Simulation summary

zinc-blende GeSi in F-43m, Pd on Ge's site, ordered model, neutral, 1e20 defects/cm³; r2SCAN + T-matrix and Boltzmann transport (remark: this method missed its lab check; rough, as its electronic state depends on the k-points; the real, disordered material conducts heat much less well; rough, as an atom is too loosely held to be harmonic); ⟨τ$_{ph}$-def⁻¹⟩ at 0.5 THz (IFC perturbation only) 10 ns⁻¹; ⟨τ$_{ph}$-def⁻¹⟩ at 1 THz (IFC perturbation only) 140 ns⁻¹; ⟨τ$_{ph}$-def⁻¹⟩ at 1.5 THz (IFC perturbation only) 40 ns⁻¹; ⟨τ$_{ph}$-def⁻¹⟩ at 2 THz (IFC perturbation only) 93 ns⁻¹; ⟨τ$_{ph}$-def⁻¹⟩ at 3 THz (IFC perturbation only) 76 ns⁻¹; ⟨τ$_{ph}$-def⁻¹⟩ at 4 THz (IFC perturbation only) 77 ns⁻¹
α-Al$_{2}$O$_{3}$, Al-site Mn (Mn$_{Al}$), defect density 1e20 cm-3, +1 charge state, 3 unpaired spins, electron-phonon scattering not included; r2SCAN + T-matrix and Boltzmann transport (remark: this method missed its lab check on dopants that give free carriers; the defect's scattering is probably a little low; leaves out scattering by the defect's spin or reorientation); ⟨τ$_{ph}$-def⁻¹⟩ at 2 THz (IFC perturbation only) 0.059 ns⁻¹; ⟨τ$_{ph}$-def⁻¹⟩ at 3 THz (IFC perturbation only) 0.35 ns⁻¹; ⟨τ$_{ph}$-def⁻¹⟩ at 4 THz (IFC perturbation only) 1.2 ns⁻¹; ⟨τ$_{ph}$-def⁻¹⟩ at 6 THz (IFC perturbation only) 6.8 ns⁻¹; ⟨τ$_{ph}$-def⁻¹⟩ at 8 THz (IFC perturbation only) 21 ns⁻¹; ⟨τ$_{ph}$-def⁻¹⟩ at 12 THz (IFC perturbation only) 60 ns⁻¹
monoclinic Ga$_{2}$O$_{3}$, Ga-site As (As$_{Ga}$), octahedral Ga site, +2 charge state, free-carrier scattering neglected, defect concentration 1×10²⁰ cm⁻³; r2SCAN + T-matrix and Boltzmann transport (remark: this method missed its lab check on dopants that give free carriers; the defect's scattering is probably a little low; the longest shear waves are probably too slow); ⟨τ$_{ph}$-def⁻¹⟩ at 1 THz (IFC perturbation only) 0.12 ns⁻¹
4H-SiC in P63mc, interstitial F, 4H polytype, charge -1, no free-carrier scattering, 1e20 defects/cm³; r2SCAN + T-matrix and Boltzmann transport (remark: this method missed its lab check on dopants that give free carriers; the defect's scattering is probably a little low); ⟨τ$_{ph}$-def⁻¹⟩ at 2 THz (IFC perturbation only) 0.095 ns⁻¹; ⟨τ$_{ph}$-def⁻¹⟩ at 3 THz (IFC perturbation only) 0.46 ns⁻¹; ⟨τ$_{ph}$-def⁻¹⟩ at 4 THz (IFC perturbation only) 1.4 ns⁻¹; ⟨τ$_{ph}$-def⁻¹⟩ at 6 THz (IFC perturbation only) 6.6 ns⁻¹; ⟨τ$_{ph}$-def⁻¹⟩ at 8 THz (IFC perturbation only) 24 ns⁻¹; ⟨τ$_{ph}$-def⁻¹⟩ at 12 THz (IFC perturbation only) 29 ns⁻¹
GaInZnO$_{4}$ in R3m, Ga-site Ti (Ti$_{Ga}$), ordered approximant, net defect charge +1 e, 1×10²⁶ defects/m³, e-ph scattering omitted; r2SCAN + T-matrix and Boltzmann transport (remark: this method missed its lab check on dopants that give free carriers; the defect's scattering is probably a little low; the real, disordered material conducts heat much less well); ⟨τ$_{ph}$-def⁻¹⟩ at 0.5 THz (IFC perturbation only) 0.0038 ns⁻¹; ⟨τ$_{ph}$-def⁻¹⟩ at 1 THz (IFC perturbation only) 0.055 ns⁻¹; ⟨τ$_{ph}$-def⁻¹⟩ at 1.5 THz (IFC perturbation only) 0.26 ns⁻¹; ⟨τ$_{ph}$-def⁻¹⟩ at 2 THz (IFC perturbation only) 0.88 ns⁻¹; ⟨τ$_{ph}$-def⁻¹⟩ at 3 THz (IFC perturbation only) 25 ns⁻¹; ⟨τ$_{ph}$-def⁻¹⟩ at 4 THz (IFC perturbation only) 17 ns⁻¹
wurtzite GaN in P6$_{3}$mc, H interstitial (H$_{i}$), 1×10²⁰ cm⁻³ of defects in the +1 charge state, neglecting phonon-carrier scattering; HSE06 (partly with r2SCAN force constants) + T-matrix and Boltzmann transport (remark: the same calculation in r2SCAN missed its lab check on dopants that give free carriers; the defect's scattering is probably a little low; rough, as an atom is too loosely held to be harmonic); ⟨τ$_{ph}$-def⁻¹⟩ at 1 THz (IFC perturbation only) 0.63 ns⁻¹; ⟨τ$_{ph}$-def⁻¹⟩ at 1.5 THz (IFC perturbation only) 4.7 ns⁻¹; ⟨τ$_{ph}$-def⁻¹⟩ at 2 THz (IFC perturbation only) 28 ns⁻¹; ⟨τ$_{ph}$-def⁻¹⟩ at 3 THz (IFC perturbation only) 180 ns⁻¹; ⟨τ$_{ph}$-def⁻¹⟩ at 4 THz (IFC perturbation only) 76 ns⁻¹; ⟨τ$_{ph}$-def⁻¹⟩ at 6 THz (IFC perturbation only) 57 ns⁻¹